DFT results

crystal	symmetry	case	theory	remark	result
A15 Mo3Sn	-	-	RPBE	not checked against measurements	λ 0.473; electron–phonon transport coupling parameter 0.460; Allen-Dynes logarithmic average phonon frequency 19.2 meV
Si–Zr pair (neutral atoms, isolated)	-	lowest state found, E(AB) − E(A) − E(B)	scalar-relativistic LDA	not checked against measurements	pair potential V(r) at r = 1.8 Å -0.877 eV; pair potential V(r) at r = 2 Å -3.253 eV; pair potential V(r) at r = 2.2 Å -3.972 eV
Al(CH3CH(CH3)O)(N(CH3)2) adsorbed on Al-terminated γ-TiAl(110)	-	-	RPBE//rev-vdW-DF2	the same calculation in rev-vdW-DF2 missed its lab check	reaction energy of formation from solid aluminum and the gases CH4, H2O, NH3 and H2 2.98 eV
the gas-phase dissociative ionization e⁻ + Rh(C2H4)2 → Rh(C2H4)⁺ + C2H4 + 2 e⁻	-	-	CCSD(T)//ωB97X-D3(BJ)	not checked against measurements	reaction threshold energy from thermochemistry at 0 K 8.64 eV
AlHF2_ads on molybdenum (110)	-	-	detailed balance with unit sticking on r2SCAN+rVV10//rev-vdW-DF2	the same calculation in rev-vdW-DF2 missed its lab check on binding energies; a bond is so stretched that an adsorbate may be little more than its pieces	log10 of the desorption rate constant in s⁻¹ at 200 °C -12.8; log10 of the desorption rate constant in s⁻¹ at 300 °C -7.8; log10 of the desorption rate constant in s⁻¹ at 400 °C -4.2
gaseous Te(NHMe)2⁻	-	doublet, anion of: bis(methylamido)tellurium	ωB97X-D3(BJ)	-	Hirshfeld charge of the tellurium atom -0.21 e; Hirshfeld charge on each methylamido ligand -0.39 e; spin population (Hirshfeld) of the tellurium atom 0.51; Hirshfeld spin population on each methylamido ligand 0.25
Sr–La pair (neutral atoms, isolated)	-	lowest electronic state found, head-on collision, vs. center-of-mass energy	scalar-relativistic PBE0	not checked against measurements	internuclear separation at closest approach for E = 1 eV 2.468 angstrom; internuclear separation at closest approach for E = 3 eV 2.210 angstrom; internuclear separation at closest approach for E = 10 eV 1.901 angstrom; internuclear separation at closest approach for E = 30 eV 1.601 angstrom; internuclear separation at closest approach for E = 100 eV 1.265 angstrom; internuclear separation at closest approach for E = 300 eV 0.970 angstrom
rutile GeO2	P42/mnm	vacancy on Ge's site, charge -4, no free-carrier scattering, 1e20 defects/cm³, averaged over directions	HSE06 (partly with r2SCAN force constants) + T-matrix and Boltzmann transport	the same calculation in r2SCAN missed its lab check on dopants that give free carriers; the defect's scattering is probably a little low; the change in the bonds probably reaches beyond the atoms calculated; a lower structure may have been missed; this charge state may not be the stable one	κ_lat(200 K) 50.6 W m⁻¹ K⁻¹; κ_lat(400 K) 26.4 W m⁻¹ K⁻¹; κ_lat(600 K) 18.3 W m⁻¹ K⁻¹
beta-Ga2O3	-	C in an interstitial position, charge +2, atom: C with 2 O at 1.27 to 1.31 Å and 1 Ga at 1.96 Å, part of the defect	r2SCAN ΔSCF	such values missed their lab check	initial-state term of ΔEB(C 1s) (reference: interstitial C, defect charge +4) -3.09 eV
unsupported 6-cation-layer ZrO2 (100) slab cleaved from the monoclinic P21/c phase	-	NH3 coverage of 1 per 28 Å² on each side	r2SCAN+rVV10	not checked against measurements; sensitive to the arrangement of H	absolute vacuum-level difference between the two surfaces 0.00 eV; IE shift vs. bare film (from bulk Ev, avg. of both faces) -1.95 eV
Si	-	Al in an interstitial position, charge +2, spin 1/2, about Td symmetry, nucleus: Si with 4 Si at 2.35 to 2.36 Å, 8.18 Å from the atom with the most spin, mean of 12 alike	r2SCAN on HSE06 geometries	-	spin density integrated over the atom's Voronoi cell 0.003 electrons
tetragonal P4mm PbTiO3(001) slab between two TiN(001) contacts held at the same potential	-	16 cation planes thick, ending in TiO2 below and PbO above, rock-salt TiN strained to fit the film, abrupt single-domain model, polarized away from the top interface	TASK on r2SCAN+rVV10 geometries	the same calculation in HSE06 missed its lab check; the electrode is strained by up to 8.1%; sensitive to the k-mesh; carriers spilled into the film in r2SCAN+rVV10, so barriers and fields reflect a pinned band edge, not the interface	φBn at the interface where P points from the electrode into the film -0.11 eV; electron injection barrier at the electrode to which the polarization points -0.27 eV; Φp (P pointing away from the interface) 2.61 eV; hole SBH at the interface on the head side of the polarization vector 2.77 eV